pristine (010) facet of Pnma NiSi (smallest lattice constant b), C atom (bonded to 3 H and N; one of 6 alike) of intact adsorbed ZrCp(NMe2)3, coverage = 0.44/nm2
functional: r²SCAN ΔSCF on r²SCAN+rVV10 geometries
remark: not checked against measurements; the thin slab distorts; the surface is metastable, as it has a lower form; partly dissociated, with a bond stretched by over 18%
initial-state part of the C 1s shift (relative to C bonded to 3 H and N in gaseous ZrCp(NMe2)3, after adding the adsorbate-free surface's work function): 1.48 eV

hydroxylated monoclinic HfO2(-111), with 2.3 terminal OH and 2.3 bridging OH per nm², reaction O-Ta(NtBu)(NEt2)2* + H2O → O-Ta(NtBu)(NEt2)(OH)* + HNEt2 (co-reactant's ligand exchange; following O-H* + Ta(NtBu)(NEt2)3 → O-Ta(NtBu)(NEt2)2* + HNEt2; the grafted Ta is bonded to two O of the surface), 1.31 nm² cell
functional: rev-vdW-DF2//r²SCAN+rVV10
remark: not checked against measurements
adsorption energy before reaction (negative if bound): -1.09 eV
energy of reaction between isolated reactants and isolated products: -0.85 eV
overall reaction energy at the best site found, separated reactants to separated products: -1.04 eV
E_rxn with the gaseous product still adsorbed, relative to the separated reactants: -1.02 eV
desorption energy of the gaseous product: 0.17 eV

single Ir-for-Si substitution 3.1 Å beneath the terminating Ni layer of δ-Ni2Si(100), indexed with b < a < c
functional: BEEF-vdW on rescaled rev-vdW-DF2 geometries
remark: the same calculation in rev-vdW-DF2 missed its lab check on pure metals; a whole plane shifted sideways, so it may depend on the slab's size
E_seg (vs. equivalent site 3.5 Å deep, negative when this site is preferred): -0.21 eV

the reaction N2O* → NO* + N* on Mo(110) precovered with 2.3 (EtCp) per nm², 1.75 nm² cell
functional: RPBE//rev-vdW-DF2
remark: an adsorbed state may be short-lived; it may split as it lands
forward barrier Ea,fwd, referenced to the adsorbed reactant: 0.54 eV

amorphous In-Zn oxide (In:Zn = 1:1), O atom (bonded to 2 In and 2 Zn; 2.47 Å from the defect) at interstitial H (charge -1; as H on metal; nearest metals Zn at 1.6 Å, In at 2.0 Å, In at 2.7 Å, Zn at 2.7 Å and Zn at 2.8 Å)
functional: r2SCAN meta-GGA
remark: not checked against measurements; a learned potential made the glass; usually not the lowest form at this charge; includes a lasting rearrangement of the glass; without the cell's charged background, about 0.2 eV higher per unit of positive charge; with the core hole its sign may differ
initial-state chemical shift of the O 1s binding energy from its mean in the defect-free film: 0.07 eV
ΔEB(O 1s, initial state) with respect to the same site in the defect-free cell: -0.13 eV

gallium zinc oxide (amorphous, 2 Ga per 1 Zn), O atom (neighbours Ga at 1.76 Å (which has 4 O), Ga at 1.77 Å (4 O); 3.58 Å from the defect) at an O vacancy (charge +2; the missing O was bonded to 3 Ga and 1 Zn; nearest metals Ga at 2.4 Å, Ga at 2.4 Å, Ga at 2.5 Å, Zn at 2.7 Å and Zn at 3.0 Å)
functional: HSE06 ΔSCF on r²SCAN geometries
remark: not checked against measurements; a learned potential made the glass; includes a lasting rearrangement of the glass; without the cell's charged background, about 0.2 eV higher per unit of positive charge
core-electron binding energy shift ΔCEBE of O 1s from the O mean in the defect-free film: -0.64 eV

α-Al2O3 in R-3c, Tc on Al's site, charge 0, spin 1, about C1 symmetry, nucleus: Al with 6 O at 1.85 to 1.98 Å, 3.51 Å from the atom with the most spin
functional: HSE06 hybrid DFT
remark: the isotropic part lacks core polarization
²⁷Al principal hyperfine constant Aii (smallest in magnitude): 4.75 MHz
aluminum-27 A-tensor principal value ranked second by magnitude: 4.86 MHz
²⁷Al principal hyperfine constant Aii (largest in magnitude): 7.07 MHz

the third transition state in the aqueous cleavage of the Si-N bond of Si(NH2)(OH)2-N(SiH3)2 (a cluster model of silicon nitride) by HO2⁻ (keeping its O-O bond), 3 further explicit waters, etchant at 1 mol/L, associative path; at this point: Si-O forms
functional: ωB97M-V/SMD//B3LYP-D4
bond order (Wiberg) of the Si–N linkage to the departing fragment: 0.62
IAO charge on the central Si atom: 1.78 e
IAO charge on the leaving N: -1.33 e
Wiberg index for the partially formed Si-O bond: 0.14

the reaction SiH2I2* → SiHI2* + H* on Si-terminated tetragonal MoSi2(112) precovered with 14.5 F per nm², 1.24 nm² cell
functional: rev-vdW-DF2
remark: this method missed its lab check on clean surfaces' barriers; the surface itself rearranges; an adsorbed state may be short-lived; the layer has a lower arrangement that the search missed; the layer rearranges into a higher form than its reference, and a lower one may exist; may include a further rebuilding of the surface
forward barrier Ea,fwd, referenced to the adsorbed reactant: 1.27 eV

InGaZnO4 in No. 10, lithium-for-zinc substitution next to a nitrogen-for-oxygen substitution (Li_Zn–N_O), cation-ordered model, O sublattice site surrounded by 2 Ga + 2 Zn at 2.03 Å on average, spin moment 1 μB at charge +3 and 2 μB at charge +2, higher-energy local minimum at charge +3
functional: HISS + one-dimensional multiphonon theory with HSE06 coupling
remark: it has rearranged away from the named sites; one charge is never the lowest (negative U); other routes probably dominate; such values missed their lab check badly, and real capture can be far faster
electron capture cross-section σn at room temperature via direct multiphonon emission, defect charge q = +3 before capture: 6.1e-22 cm²

reaction PtF6(g) + 3 Zn(C2H5)2(g) → Pt(s) + 3 Zn(g) + 6 C2H4(g) + 6 HF(g)
functional: ωB97M-V with measured sublimation enthalpies
remark: this method missed its lab check
reaction enthalpy at 298 K: -5.19 eV

HfSiO4 in I41/amd, vacancy of Hf next to a vacancy of O, charge 0, atom: O with 1 O at 1.49 Å, 1 Si at 1.71 Å and 1 Hf at 2.37 Å, 2.3 Å from the defect
functional: PBEsol ΔSCF on r²SCAN geometries
remark: such values missed their lab check; less sure, as charge may have moved towards the hole
O 1s BE shift vs. pristine crystal: 2.03 eV

RhF4* → RhF3* + F* on C-precovered Al/Rh-terminated RhAl(110) (7.9 C/nm²), slab area 1.01 × 10⁻¹⁴ cm² per cell
functional: optB88-vdW//rev-vdW-DF2
remark: the same calculation in rev-vdW-DF2 missed its lab check on clean surfaces' barriers; the surface itself rearranges; the layer rearranges into a lower form than its reference; the layer has a lower arrangement that the search missed; counts from the reactant's rearranged layer; may include a further rebuilding of the surface; the layer is metastable; no saddle was found on the path; further bonds break past the saddle
Ea along the proposed path (from the adsorbed reactant): 0.00 eV

Ge, carbon substitutional next to a nitrogen substitutional (C_Ge–N_Ge), at the measured lattice, charge 0, C3v symmetry, local vibrational mode: the 3rd highest of 3
functional: RPBE
remark: the cell may be too small
harmonic mode frequency ω (64-site supercell, Brillouin zone sampled at one point): 305 cm-1

TiAl3 in No. 139, Br trapped at a vacancy of Al, lowest-energy V_Al site, Br coordination: 4 Ti + 8 Al, incl. E_f(V_Al), μ_Br from HBr with H2 released, μ_Al from pure Al
functional: RPBE on rescaled r²SCAN geometries
remark: not checked against measurements
solution energy E_sol excluding zero-point energy: 2.66 eV
energy of dissolution (r2SCAN ZPVE included): 2.66 eV

indium gallium oxide (amorphous, 1 In per 1 Ga), O atom (neighbours Ga at 1.84 Å (which has 4 O), Ga at 1.84 Å (4 O), In at 2.16 Å (6 O); 3.86 Å from the defect) at an O vacancy (charge 0; the missing O was bonded to 1 In and 2 Ga; nearest metals Ga at 1.4 Å, In at 1.9 Å, Ga at 2.2 Å, In at 3.6 Å and Ga at 3.7 Å), 1 eV line broadening, absolute energy scale set by the measured peak of ZnO
functional: LAK with a full core hole on r²SCAN geometries
remark: such values missed their lab check; a learned potential made the glass
photon energy at which the O K-edge absorption cross section first reaches 0.25 Mb: 532.19 eV
centre of gravity of the oxygen K-edge X-ray absorption spectrum over 528–548 eV: 539.03 eV
E_peak (O K-edge XAS, peak 1 of 4): 533.7 eV
O K-edge NEXAFS peak energy (2nd peak out of 4): 537.5 eV
energy of the 3rd of 4 peaks in the O K-edge XAS spectrum: 542.0 eV
position of the 4th of 4 absorption peaks at the O K edge: 546.1 eV

reaction Pt(CH3)2(Cp)* → Pt(CH3)2* + (Cp)* on Si-terminated PtSi(011) (axes b < a < c)
functional: rev-vdW-DF2
remark: this method missed its lab check; the barrier may be too low, as DFT didn't follow the whole path
forward barrier Ea,fwd, referenced to the adsorbed reactant: 0.25 eV

NbAl3 in No. 139, dissolved Ir, chemical-potential range limited by precipitation of the pure elements or by vacancies forming spontaneously, without other compounds as competing phases
functional: PBEsol on r²SCAN geometries
remark: the same calculation in r2SCAN missed its lab check
Nb-rich equilibrium activation enthalpy of diffusion via V_Al, with its most stable site as the zero of energy: 3.71 eV
activation energy for Al-vacancy-mediated diffusion at equilibrium under Al-rich conditions, referenced to the most stable site: 5.60 eV

wurtzite GaN in P63mc, S on N's site next to a vacancy of Ga, charge -2, Cs symmetry
functional: r2SCAN meta-GGA
average distance between the defect S atom and 3 neighboring Ga atoms: 2.245 Å
net μ_spin: 0 Bohr magnetons

4H-SiC in P63mc, B on Si's site next to S on C's site, 4H polytype, charge 0, spin 1/2, on the hexagonal site of C and the hexagonal site of Si, about Cs symmetry, nucleus: Si with 4 C at 1.88 to 1.89 Å, 5.65 Å from the atom with the most spin
functional: PBEsol on HSE06 geometries
remark: the cell is far too small for this state; sensitive to the k-mesh; rough, as it's sensitive to the k-mesh; the isotropic part lacks core polarization
A_iso(²⁹Si): -31.7 MHz
A_dip(²⁹Si) (A∥ = A_iso + 2A_dip): -0.87 MHz

F-terminated wurtzite ZnO(10-10) with 11.9 F/nm², ligand transfer F* + SiHCl3 → Cl* + SiHFCl2, which hands Cl to a top Zn atom (originally bonded to 4 F and 1 O), periodic surface cell, 1.34 nm² in area
functional: r²SCAN+rVV10
remark: the surface is metastable, as it has a lower form
zero-point correction to the adsorption energy before reaction: 0.02 eV

the second intermediate in the aqueous cleavage of the Si-Si bond of SiH3-SiH3 (a cluster model of silicon) by OH⁻, 4 further explicit waters, etchant at 1 mol/L, associative path; at this point: with the bond broken and a new group on the center
functional: B3LYP-D4/C-PCM
distance between the central Si and the leaving Si: 4.278 Å
new Si–O bond length: 1.658 Å
∠(new bond, bond to LG): 41 °

TaN in No. 189, lithium interstitial migration
functional: RPBE on r²SCAN geometries
remark: not checked against measurements
migration energy along [001]: 0.96 eV
3D migration barrier: 1.97 eV

gaseous TaF2Cl2, name: dichlorodifluorotantalum
functional: binary-encounter-Bethe (BEB) theory on G0W0 levels//ωB97X-D3(BJ)
remark: not checked against measurements
total ionisation cross section σ_ion for 10 eV electrons: 0.162 Å²
total ionisation cross section σ_ion for 12 eV electrons: 0.332 Å²
total ionisation cross section σ_ion for 15 eV electrons: 1.41 Å²
total ionisation cross section σ_ion for 20 eV electrons: 4.30 Å²
total ionisation cross section σ_ion for 30 eV electrons: 8.46 Å²
total ionisation cross section σ_ion for 50 eV electrons: 12.0 Å²

amorphous InGaZnO_x (In/Ga/Zn molar ratio 3/1/1), H atom (of a hydroxyl; nearest O at 0.994 and 1.65 Å; its O has In at 2.18 Å (which has 6 O), In at 2.21 Å (6 O), In at 2.44 Å (6 O)) at interstitial H (charge +1; as a hydroxyl; nearest metals Zn at 2.2 Å, In at 2.4 Å, In at 2.6 Å, Ga at 2.6 Å and In at 2.9 Å)
functional: HSE06 on r²SCAN geometries
remark: such values missed their lab check, which had only other elements; a learned potential made the glass
²H quadrupolar coupling constant (C_Q): 0.200 MHz
ηQ: 0.12

Aurivillius-phase SrBi2Ta2O9 in Cmc21, interstitial Cr
functional: HSE06 hybrid DFT
remark: a lower state may be missing; a further charge may be stable; this method missed its lab check
most positive stable charge: 6 e
lowest stable net charge: 0.00 e

Ta2AlC in No. 194, chlorine interstitial migration, 1 bar Cl2 atmosphere, fastest transport direction, lying in the (001) plane, ideal dilute solution assumed, compound formation excluded
functional: PBEsol + harmonic transition-state theory on rescaled r²SCAN geometries and vibrations
remark: not checked against measurements
log10 permeability in atoms/(m·s) at 100 °C: -38.1
log10 permeability in atoms/(m·s) at 400 °C: -13.2
log10 permeability in atoms/(m·s) at 800 °C: -1.7

α-cristobalite SiO2(101) slab with 4.9 single Si–OH groups per square nanometer of surface, reaction Ga-O-H* + TiCl4 → Ga-O-TiCl3* + HCl (next cycle's ligand exchange; following O-H* + GaMe3 → O-GaMe2* + CH4 and then O-GaMe2* + H2O → O-GaMe(OH)* + CH4 and then O-GaMe(OH)* + H2O → O-Ga(OH)2* + CH4; the grafted Ga is bonded to one O and one OH of the surface), simulation box cross-sectional area: 1.63 nm2
functional: RPBE//r²SCAN+rVV10
remark: not checked against measurements; the starting surface has a lower form
reactant adsorption energy (negative if bound): 0.18 eV
E(separated products) − E(separated reactants): -0.13 eV
reaction energy ΔE at the best site sampled, with reactants and products at infinite separation: -0.01 eV
net energy change for adsorption plus surface reaction, starting from separated reactants and excluding product desorption: -0.06 eV
desorption energy of the gas-phase product: -0.07 eV

thermal ALD recipe for IrAl on IrAl(110) (Al/Ir termination, pulse 1: Ir(acac)(CO)2, pulse 2: AlI3, pulse 3: H2), doses: 10 Pa for 2 s then 100 Pa for 10 s then 100 Pa for 10 s, with 5 s purges, acac: acetylacetonate
functional: a mean-field microkinetic model on rev-vdW-DF2 (worse than guessing on published processes)
remark: this model missed its lab check; growth from the precursor alone may be false; the model has no sink for the precursor's carbon, so any that stays limits growth; by-products leave only because the model's crowding weakens their binding; self-limited growth
net Al GPC at 300 °C: 0.16 atoms/nm²
net Ir GPC at 300 °C: 0.16 atoms/nm²

gaseous WOF4, name: tetrafluorooxotungsten
functional: binary-encounter-Bethe (BEB) theory on G0W0 levels//ωB97X-D3(BJ)
remark: not checked against measurements
electron-impact ionisation rate coefficient for Maxwellian electrons at kT = 2 eV: 2.4e-17 m³/s
electron-impact ionisation rate coefficient for Maxwellian electrons at kT = 3 eV: 4.2e-16 m³/s
electron-impact ionisation rate coefficient for Maxwellian electrons at kT = 5 eV: 5e-15 m³/s
electron-impact ionisation rate coefficient for Maxwellian electrons at kT = 10 eV: 4.1e-14 m³/s

gaseous GaBrI, name: bromoiodogallium
functional: G0W0@ωB97X-D3(BJ)//ωB97X-D3(BJ)
remark: not checked against measurements
negative of the energy of occupied level 7 relative to vacuum, counted from the highest, degenerate levels grouped: 12.0 eV
negative of the energy of occupied level 8 relative to vacuum, counted from the highest, degenerate levels grouped: 14.1 eV
negative of the energy of occupied level 9 relative to vacuum, counted from the highest, degenerate levels grouped: 14.7 eV
negative of the energy of occupied level 10 relative to vacuum, counted from the highest, degenerate levels grouped: 21.3 eV
negative of the energy of occupied level 11 relative to vacuum, counted from the highest, degenerate levels grouped: 23.8 eV
negative of the energy of occupied level 12 relative to vacuum, counted from the highest, degenerate levels grouped: 24.1 eV

amorphous In3GaZn2O8 with an amorphous Al2O3 overlayer, Zn atom (bonded to 4 O at 1.92 to 2.26 Å; 2.6 Å from the defect's centre; 0.9 Å into the amorphous In3GaZn2O8 from the interface) at an O vacancy (charge +2; 0.4 Å into the amorphous Al2O3 from the interface) in a stack
functional: HSE06 hybrid DFT
remark: one small model of the interface; includes a wider rearrangement of the stack
ground-state intrinsic atomic orbital (IAO) charge on the zinc atom: 1.54 e